DFT results

Within rev-vdW-DF2, an antiparallel bilayer of H-WTe2 in AbA BaB stacking (stacking notation starts at the bottom, capitals mark anions) (remark: not checked against measurements) is found to have an interlayer shear mode of rigid layers of 16.4 cm-1 and an interlayer breathing mode of rigid layers of 23.9 cm-1.